According to GGA-PBEsol, the (11-20) facet of layered lithium niobite (5.8 Å film) (remark: doubtful: the gap is so narrow that the bands may be crossed or inverted) has a calculated band gap of 0.03 eV. According to rev-vdW-DF2, As substituting for Te (site 5 of 7) in GeBi2Sb2Te7 (P3m1) (1 in 21) (remark: doubtful) has a lattice constant c of 23.64 Å. At the HSE06@PBE level, the (11-20) facet of wurtzite zinc sulfide (3.8 Å film) shows a calculated smallest direct gap of 4.313 eV. In experiments on bulk ZnS (2H, P63mc), the band gap is 3.91 eV (2 K, gap at Gamma). At the GGA-PBEsol level, a neutral Na vacancy (11-fold site) in Na3CuO2 (Ibam) (24-atom cell, from the pure elements) shows a formation energy of 1.43 eV. According to GGA-PBE, an ultrathin sheet of WMoSe3Te (remark: doubtful) has an ionization potential of 5.30 eV. According to GGA-PBEsol, the (100) facet of tetragonal zirconia (ZrO2) (P4_2/nmc) (9.0 Å film) (remark: doubtful: it includes the strain energy of another functional's geometry) has a surface energy of 1.51 J/m2. Experiment gives ZrO2 (tetragonal, P42/nmc) a mean surface energy of 0.9 J/m² (powder, nanostructure, surface enthalpy, nanocrystalline, area from XRD crystallite size, oxide melt solution calorimetry). At the SevenNet-0 (machine-learned potential) level, orthorhombic CoNiGeSi (Pmm2) (remark: doubtful: it relaxed to a cell whose proportions differ from the given one's by over 8%) shows a lowest optical phonon at the zone centre (negative if imaginary) of 121.7 cm⁻¹. At the HSE level, a (110)-oriented film of indium phosphide (InP) (about 8 Å thick) shows a calculated band gap of 0.00 eV. At the GGA-PBEsol level, the (11-20) facet of rhombohedral InAl4P2As3 (R3m) (4.0 Å film) shows a surface energy of 0.64 J/m2. At the rev-vdW-DF2 level, a neutral molybdenum-on-selenium antisite in hexagonal MoSSe (P-6m2) (24-atom cell) shows a mean outward shift of the defect site's first shell of neighbours of -0.065 Å and a largest shift of a host atom of 0.071 Å. At the GGA-PBEsol level, the (11-20) facet of rhombohedral AuGaTe2 (R3m) (4.5 Å film) shows an ionization potential of 5.44 eV. At the GGA-PBEsol level, Si4GeC3 (P-43m) shows a lattice constant a of 4.652 Å. At the r²SCAN level, the (110) facet of tetragonal ScAg2 (I4/mmm) (10.1 Å film) shows a density of states within about 0.2 eV of the Fermi level of 0.659 states/eV per atom. At the GGA-PBE level, Ag substituting for Li in LiTi2O4 (I41/amd) (1 in 4) shows a substitution energy of 4.21 eV. At the GGA-PBEsol level, silicon substituting for boron (site 2 of 4) in monoclinic InAlB4N6 (Cm) (1 in 12) shows a lattice constant a of 10.75 Å, a lattice constant b of 2.768 Å, a lattice constant c of 6.742 Å, a mean distance from the doped site to its 4 nearest neighbours of 1.760 Å and a change in volume per atom of 2.689 %. At the GGA-PBEsol level, tetragonal palladium sulfide (PdS) (P4_2/mmc) shows a bulk modulus of 116 GPa.